First-principles data

GaAl2Sb3 (space group Imm2) by HSE -> calculated lowest direct band-gap energy E_dir 1.680 eV